First-principles data

compound; space group; system; theory; remark; result
m-HfO2; -; Sn atom occupying a Hf lattice site adjacent to a N atom occupying an O lattice site, lowest-energy configuration for each charge state; HSE06 hybrid DFT; not checked against measurements; "lowest principal value of the elastic dipole (positive if it expands the crystal) (charge +1, Fermi level at the valence band top) -2.8 eV; middle principal value of the elastic dipole (positive if it expands the crystal) (charge +1, Fermi level at the valence band top) 0.6 eV; highest principal value of the elastic dipole (positive if it expands the crystal) (charge +1, Fermi level at the valence band top) 13.5 eV"
α-Al2O3; -; Ga atom occupying an Al lattice site adjacent to a Cl atom occupying an O lattice site, lowest-energy configuration for each charge state; DD-r2SCAN; not checked against measurements; "lowest principal value of the elastic dipole (positive if it expands the crystal) (charge +1, Fermi level at the valence band top) 15.8 eV; middle principal value of the elastic dipole (positive if it expands the crystal) (charge +1, Fermi level at the valence band top) 21.8 eV; highest principal value of the elastic dipole (positive if it expands the crystal) (charge +1, Fermi level at the valence band top) 34.1 eV"
monoclinic ZrO2; P21/c; La on Zr's site next to a vacancy of O, in its lowest form at each charge; DD-r2SCAN; not checked against measurements; "lowest principal value of the elastic dipole (positive if it expands the crystal) (charge -1, Fermi level at the valence band top) 5.1 eV; middle principal value of the elastic dipole (positive if it expands the crystal) (charge -1, Fermi level at the valence band top) 14.3 eV; highest principal value of the elastic dipole (positive if it expands the crystal) (charge -1, Fermi level at the valence band top) 20.7 eV"
zinc blende GaSb; -; vacant Sb site adjacent to a Be atom occupying a Ga lattice site, lowest-energy configuration for each charge state; HSE06 hybrid DFT; not checked against measurements; "lowest principal value of the elastic dipole (positive if it expands the crystal) (charge +2, Fermi level at the valence band top) 5.2 eV; middle principal value of the elastic dipole (positive if it expands the crystal) (charge +2, Fermi level at the valence band top) 5.2 eV; highest principal value of the elastic dipole (positive if it expands the crystal) (charge +2, Fermi level at the valence band top) 6.4 eV"
c-Si; -; substitutional Te impurity adjacent to a substitutional Te impurity, lowest-energy configuration for each charge state; HSE06 hybrid DFT; -; "lowest principal value of the elastic dipole (positive if it expands the crystal) (charge +2, Fermi level at the valence band top) 13.6 eV; middle principal value of the elastic dipole (positive if it expands the crystal) (charge +2, Fermi level at the valence band top) 13.6 eV; highest principal value of the elastic dipole (positive if it expands the crystal) (charge +2, Fermi level at the valence band top) 20.5 eV"
4H-SiC; P6_3mc; interstitial C adjacent to a Sc atom occupying a Si lattice site, lowest-energy configuration for each charge state; DD-r2SCAN; not checked against measurements; "lowest principal value of the elastic dipole (positive if it expands the crystal) (charge 0) 10.6 eV; middle principal value of the elastic dipole (positive if it expands the crystal) (charge 0) 29.8 eV; highest principal value of the elastic dipole (positive if it expands the crystal) (charge 0) 46.3 eV"
HfSiO4; I41/amd; F on O's site next to La on Hf's site, in its lowest form at each charge; r2SCAN meta-GGA; not checked against measurements; "lowest principal value of the elastic dipole (positive if it expands the crystal) (charge 0) 23.8 eV; middle principal value of the elastic dipole (positive if it expands the crystal) (charge 0) 25.7 eV; highest principal value of the elastic dipole (positive if it expands the crystal) (charge 0) 28.5 eV"
B4 ZnO; -; N atom occupying an O lattice site adjacent to a Cu atom occupying a Zn lattice site, lowest-energy configuration for each charge state; r2SCAN meta-GGA; not checked against measurements; "lowest principal value of the elastic dipole (positive if it expands the crystal) (charge -1, Fermi level at the valence band top) -1.4 eV; middle principal value of the elastic dipole (positive if it expands the crystal) (charge -1, Fermi level at the valence band top) 0.2 eV; highest principal value of the elastic dipole (positive if it expands the crystal) (charge -1, Fermi level at the valence band top) 0.2 eV"
tetragonal rutile SnO2; -; interstitial Ag, in the lowest-energy configuration along its migration path; HSE06 hybrid DFT; "the supercell may bias an open shell's anisotropy; not checked against measurements"; "lowest principal value of the elastic dipole (positive if it expands the crystal) (charge +2, Fermi level at the valence band top) 12.0 eV; middle principal value of the elastic dipole (positive if it expands the crystal) (charge +2, Fermi level at the valence band top) 17.5 eV; highest principal value of the elastic dipole (positive if it expands the crystal) (charge +2, Fermi level at the valence band top) 23.2 eV"
w-AlN; -; Y atom occupying an Al lattice site adjacent to a Ti atom occupying an Al lattice site, lowest-energy configuration for each charge state; r2SCAN meta-GGA; not checked against measurements; "lowest principal value of the elastic dipole (positive if it expands the crystal) (charge +1, Fermi level at the valence band top) 19.5 eV; middle principal value of the elastic dipole (positive if it expands the crystal) (charge +1, Fermi level at the valence band top) 19.7 eV; highest principal value of the elastic dipole (positive if it expands the crystal) (charge +1, Fermi level at the valence band top) 21.1 eV"
α-quartz GeO2; P3121; Mg on Ge's site, in its lowest form at each charge; HSE06 hybrid DFT; "the supercell may bias an open shell's anisotropy; not checked against measurements"; "lowest principal value of the elastic dipole (positive if it expands the crystal) (charge -1, Fermi level at the valence band top) -1.0 eV; middle principal value of the elastic dipole (positive if it expands the crystal) (charge -1, Fermi level at the valence band top) 1.2 eV; highest principal value of the elastic dipole (positive if it expands the crystal) (charge -1, Fermi level at the valence band top) 5.9 eV"
wurtzite GaN; P63mc; Cd on Ga's site next to P on N's site, in its lowest form at each charge; HSE06 hybrid DFT; not checked against measurements; "lowest principal value of the elastic dipole (positive if it expands the crystal) (charge 0) 19.6 eV; middle principal value of the elastic dipole (positive if it expands the crystal) (charge 0) 29.0 eV; highest principal value of the elastic dipole (positive if it expands the crystal) (charge 0) 30.0 eV"
monoclinic Ga2O3; -; Fe atom occupying a Ga lattice site adjacent to a Be atom occupying a Ga lattice site, lowest-energy configuration for each charge state; DD-r2SCAN; "the supercell may bias an open shell's anisotropy; not checked against measurements"; "lowest principal value of the elastic dipole (positive if it expands the crystal) (charge -1, Fermi level at the valence band top) -7.9 eV; middle principal value of the elastic dipole (positive if it expands the crystal) (charge -1, Fermi level at the valence band top) -7.1 eV; highest principal value of the elastic dipole (positive if it expands the crystal) (charge -1, Fermi level at the valence band top) -4.7 eV"
BN; F-43m; C on N's site next to Mg on B's site, in its lowest form at each charge; DD-r2SCAN; not checked against measurements; "lowest principal value of the elastic dipole (positive if it expands the crystal) (charge 0) 21.0 eV; middle principal value of the elastic dipole (positive if it expands the crystal) (charge 0) 30.9 eV; highest principal value of the elastic dipole (positive if it expands the crystal) (charge 0) 30.9 eV"
bixbyite Y2O3; -; Si atom occupying an Y lattice site adjacent to a Ge atom occupying an Y lattice site, lowest-energy configuration for each charge state; DD-r2SCAN; not checked against measurements; "lowest principal value of the elastic dipole (positive if it expands the crystal) (charge -2, Fermi level at the valence band top) -3.2 eV; middle principal value of the elastic dipole (positive if it expands the crystal) (charge -2, Fermi level at the valence band top) 0.6 eV; highest principal value of the elastic dipole (positive if it expands the crystal) (charge -2, Fermi level at the valence band top) 14.5 eV"